At the r2SCAN level, MnIr2Au [Pmm2] (on the lattice of MnCo2Au) shows an average DOS within approximately ±0.2 eV of the Fermi level of 0.697 states/eV per atom, an average electron speed at the Fermi level of 2.769 10⁵ m/s, a spin polarization near the Fermi level of -6.45 % and a maximum local spin moment of 3.533 μ_B.
According to RPBE, antiperovskite Sc3InC [Pm-3m] (remark: doubtful) has an average DOS within approximately ±0.2 eV of the Fermi level of 0.154 states/eV per atom.
According to PW91, MoW₂Nb [Pmmm, #47] (-1.5% biaxial strain in the (001) plane) has an average DOS within approximately ±0.2 eV of the Fermi level of 0.442 states/eV per atom and an average electron speed at the Fermi level of 7.405 10⁵ m/s.
At the LAK level, Bi₂Ba [P6/mmm, #191] (on the lattice of BaSb2) shows an average DOS within approximately ±0.2 eV of the Fermi level of 0.550 states/eV per atom.
According to WC, Pb3WS6 [Fm-3m] (remark: doubtful) has an average DOS within approximately ±0.2 eV of the Fermi level of 0.287 states/eV per atom.
According to PBEsol, CuRuNb₂ [P4/mmm, #123] has an average DOS within approximately ±0.2 eV of the Fermi level of 0.811 states/eV per atom and an average electron speed at the Fermi level of 3.243 10⁵ m/s.
At the PBEsol level, NbTaTiC₃ [I4mm, #107] (-1.6% biaxial strain in the (001) plane) shows an average DOS within approximately ±0.2 eV of the Fermi level of 0.319 states/eV per atom, an elastic strain energy of 13.83 meV/atom and a mean in-plane stress (negative in compression) of -13.44 GPa.
At the rev-vdW-DF2 level, PbGaLa [P6₃/mmc, #194] shows an average DOS within approximately ±0.2 eV of the Fermi level of 0.325 states/eV per atom.
According to PBEsol, RuNb [Cmmm, #65] has an average DOS within approximately ±0.2 eV of the Fermi level of 1.216 states/eV per atom, an average electron speed at the Fermi level of 4.494 10⁵ m/s and an E − E(P4/mmm) of 118.7 meV/atom.
At the LDA level, Na2Ti2Sb2O [I4/mmm] (+2.4% biaxial strain in the (110) plane) shows an average DOS within approximately ±0.2 eV of the Fermi level of 0.553 states/eV per atom and a maximum local spin moment of 0.000 μ_B.
At the PBE level, V₂TiHfSi₄ [Pmmm, #47] shows an average DOS within approximately ±0.2 eV of the Fermi level of 0.574 states/eV per atom.
At the WC level, MoNbS₃ [P2₁/m, #11] (+1.5% shear strain between [001] and [010]) shows an average DOS within approximately ±0.2 eV of the Fermi level of 0.354 states/eV per atom.
At the LDA level, gray antimony (Sb) (+6.75% shear strain between [0001] and [1-100]) (remark: doubtful: the k-mesh, or the interpolation on it, may be too coarse) shows an average DOS within approximately ±0.2 eV of the Fermi level of 0.123 states/eV per atom.
According to PBE, zinc-blende SnGe (+1% uniaxial strain along [111], other dimensions held) has an average DOS within approximately ±0.2 eV of the Fermi level of 0.064 states/eV per atom, an elastic strain energy of 0.686 meV/atom and a uniaxial stress σ (positive in tension) of 0.859 GPa.
At the LDA (VWN) level, Al₅In [P2/m, #10] (on the lattice of CdAl5) (remark: doubtful: the k-mesh, or the interpolation on it, may be too coarse) shows an average DOS within approximately ±0.2 eV of the Fermi level of 0.392 states/eV per atom.
According to r2SCAN, Al₃CuAg [Cm, #8] (+2.4% uniaxial strain along [100], other dimensions held) has an average DOS within approximately ±0.2 eV of the Fermi level of 0.313 states/eV per atom, an elastic strain energy of 4.372 meV/atom and a uniaxial stress σ (positive in tension) of 3.426 GPa.
At the PBE level, white tin (Sn) shows an average DOS within approximately ±0.2 eV of the Fermi level of 0.469 states/eV per atom and an average electron speed at the Fermi level of 12.86 10⁵ m/s.
At the BLYP level, Zn₂PCl [P-4m2, #115] (on the lattice of Ni2PCl) shows an average DOS within approximately ±0.2 eV of the Fermi level of 0.353 states/eV per atom.
At the r2SCAN level, TiTaSi₂ [Cmmm, #65] (-1% biaxial strain in the (001) plane) shows an average DOS within approximately ±0.2 eV of the Fermi level of 0.470 states/eV per atom.
According to PBEsol, SnGe₇ [R3m, #160] (+1.5% biaxial strain in the (0001) plane) has an average DOS within approximately ±0.2 eV of the Fermi level of 0.056 states/eV per atom, an elastic strain energy of 4.375 meV/atom and a mean in-plane stress (negative in compression) of 2.015 GPa.
At the PBEsol level, a two-dimensional crystal of TiZrS₂Se₂ (+0.5% uniaxial strain along a shortest lattice vector) (remark: doubtful) shows an average DOS within approximately ±0.2 eV of the Fermi level of 0.124 states/eV per atom.
At the TPSS level, MnRuLa₂O₆ [Fm-3m, #225] shows an average DOS within approximately ±0.2 eV of the Fermi level of 0.257 states/eV per atom, a spin polarization near the Fermi level of -29.71 % and a maximum local spin moment of 2.549 μ_B.
At the AM05 level, BiBa₄Sb [I4mm, #107] (-1% biaxial strain in the (001) plane) (remark: doubtful) shows an average DOS within approximately ±0.2 eV of the Fermi level of 0.541 states/eV per atom.
At the revPBE level, CdAu₂Ni₂Ge [P-6m2, #187] shows an average DOS within approximately ±0.2 eV of the Fermi level of 0.626 states/eV per atom.
At the TPSS level, Nb₂AsP [Imm2, #44] (-0.8% biaxial strain in the (001) plane) shows an average DOS within approximately ±0.2 eV of the Fermi level of 0.169 states/eV per atom.
At the PBE level, Nb₂TiN₃ [Immm, #71] (+1% uniaxial strain along [001]) shows an average DOS within approximately ±0.2 eV of the Fermi level of 0.444 states/eV per atom, an elastic strain energy of 1.140 meV/atom and a uniaxial stress σ (positive in tension) of 3.289 GPa.
At the PBEsol level, rock-salt SiC [Fm-3m, #225] shows an average DOS within approximately ±0.2 eV of the Fermi level of 0.154 states/eV per atom, an average electron speed at the Fermi level of 5.154 10⁵ m/s and an E − E(R3m) of 657.9 meV/atom.
At the r2SCAN level, Ru₂N [P4₂/mnm, #136] shows an average DOS within approximately ±0.2 eV of the Fermi level of 0.847 states/eV per atom.
According to LDA, CuC2N2Te2 [C2/m] has an average DOS within approximately ±0.2 eV of the Fermi level of 0.128 states/eV per atom.
According to r2SCAN, BaAu2PAs [I4mm] has an average DOS within approximately ±0.2 eV of the Fermi level of 0.169 states/eV per atom.
At the rSCAN level, MoW₃ [R-3m, #166] shows an average DOS within approximately ±0.2 eV of the Fermi level of 0.442 states/eV per atom and an average electron speed at the Fermi level of 8.266 10⁵ m/s.
At the PBE level, WMoRu6 [P-6m2] (-4.5% biaxial strain in the (11-20) plane) shows an average DOS within approximately ±0.2 eV of the Fermi level of 0.982 states/eV per atom, an elastic strain energy of 110.0 meV/atom and a mean in-plane stress (negative in compression) of -27.04 GPa.